Simulation summary

With a mean-field microkinetic model on optB88-vdW//rev-vdW-DF2 (worse than guessing on published processes), we obtain for thermal ALD of MoSi2 films on a (10-11)-oriented, Si-terminated hexagonal MoSi2 substrate by successive exposures to Mo(CO)6 and SiH2I2 (doses: 10 Pa for 2 s then 100 Pa for 10 s, with 5 s purges) (remark: this model missed its lab check; the model has no sink for the precursor's carbon, so any that stays limits growth; saturation is unsure, as dense layers rebuild the surface; no growth of MoSi2; that may be false, as this functional puts deposition too far uphill) a net areal density of Mo atoms added per cycle at 100 °C of 0.00 atoms/nm², a net areal density of Si atoms added per cycle at 100 °C of 0.00 atoms/nm², a net areal density of Mo atoms added per cycle at 200 °C of 0.00 atoms/nm², a net areal density of Si atoms added per cycle at 200 °C of 0.00 atoms/nm², a net areal density of Mo atoms added per cycle at 300 °C of 0.00 atoms/nm² and a net areal density of Si atoms added per cycle at 300 °C of 0.00 atoms/nm². With a mean-field microkinetic model on optB88-vdW//rev-vdW-DF2 (worse than guessing on published processes), we obtain for thermal AB-cycle ALD of Mo5Si3 (A = MoF6, B = SiH4) on Si-terminated Mo5Si3(110) (doses: 10 Pa for 2 s then 100 Pa for 10 s, with 5 s purges) (remark: this model missed its lab check; some by-products' volatility is assumed; saturation is unsure, as dense layers rebuild the surface; no growth of Mo5Si3; that may be false, as this functional puts deposition too far uphill) a net areal density of Mo atoms added per cycle at 100 °C of 0.00 atoms/nm² and a net areal density of Si atoms added per cycle at 100 °C of 0.00 atoms/nm². Calculations on the Mo(η3-C3H5)Cp(CO)2/purge/H2/purge sequence for thermal ALD of Mo on Mo(111) (doses: 10 Pa for 2 s then 100 Pa for 10 s, with 5 s purges) with a mean-field microkinetic model on RPBE//rev-vdW-DF2 (worse than guessing on published processes) (remark: this model missed its lab check; the precursor already loosens a ligand as it lands; the model has no sink for the precursor's carbon, so any that stays limits growth; no growth of Mo, with solid C favoured; that may be false, as this functional puts deposition too far uphill) yield a net areal density of Mo atoms added per cycle at 100 °C of 0.00 atoms/nm². Calculations on a three-step thermal ALD process for Mo2N with a Mo(C6H6)2 dose, a H2 dose and a NH3 dose, in that order, on Mo/N-terminated β-Mo2N(001) (doses: 10 Pa for 2 s then 100 Pa for 10 s then 100 Pa for 10 s, with 5 s purges) with a mean-field microkinetic model on rev-vdW-DF2 (worse than guessing on published processes) (remark: this model missed its lab check; the model lacks some of a nitride's states, so a lack of growth may be false; the model has no sink for the precursor's carbon, so any that stays limits growth; saturation is unsure, as dense layers rebuild the surface; no growth of Mo2N, with solid C favoured; that may be false, as this functional puts deposition too far uphill; not yet steady) yield a net areal density of Mo atoms added per cycle at 300 °C of 0.011 atoms/nm², a net areal density of N atoms added per cycle at 300 °C of 0.011 atoms/nm², a net areal density of Mo atoms added per cycle at 400 °C of 0.0095 atoms/nm² and a net areal density of N atoms added per cycle at 400 °C of 0.0095 atoms/nm².